First-principles data

PtIr3Si4 [P4mm] by DFT-PBE -> heat of formation -0.51 eV atom⁻¹
Ba3Al2TiO8 [Cm, #8] by rSCAN (remark: doubtful: it includes the strain energy of another functional's geometry) -> heat of formation -3.02 eV atom⁻¹
K2BiNbO6 [Fm-3m] by DFT-PBE -> heat of formation -1.67 eV atom⁻¹
TiZr3O8 [Pmm2] by DFT-PBEsol (remark: doubtful: it includes the strain energy of another functional's geometry) -> heat of formation -3.38 eV atom⁻¹
PtAl4 [I4/m] by MACE-MPA-0 (machine-learned potential) -> heat of formation -0.36 eV atom⁻¹
SiPdGe [P4/nmm, #129] by PW91 -> heat of formation 0.07 eV atom⁻¹
InAlSe3 [P63/mmc] by DFT-PBEsol -> heat of formation -0.54 eV atom⁻¹
FeCoPt [I4mm, #107] by PET-OMat-S (machine-learned potential) -> heat of formation -0.08 eV atom⁻¹
Ga3Al3As2Sb4 [Cm] by MS2 (remark: doubtful: it includes the strain energy of another functional's geometry) -> heat of formation -0.25 eV atom⁻¹
ordered MnSb0.5As0.5 [P-6m2, #187] by DFT-r2SCAN (remark: doubtful: it includes the strain energy of another functional's geometry) -> heat of formation -0.23 eV atom⁻¹
ordered ZnS0.5Se0.5 [Ima2, #46] by PET-OMAD-S (machine-learned potential) -> heat of formation -0.74 eV atom⁻¹
WSSe [P3m1, #156] by PBE+D3(BJ) -> heat of formation -0.74 eV atom⁻¹
Co3NiSi8 [Pm-3m, #221] by LAK -> heat of formation -0.21 eV atom⁻¹
ScBi3O6 [R3] by DFT (LDA) (remark: doubtful: it includes the strain energy of another functional's geometry) -> heat of formation -1.83 eV atom⁻¹
Ga4NP2As [R3m, #160] by PET-MAD-S 1.6 (machine-learned potential) -> heat of formation -0.32 eV atom⁻¹
KYHf2Te6 [Amm2] by MACE-MPA-0 (machine-learned potential) -> heat of formation -0.81 eV atom⁻¹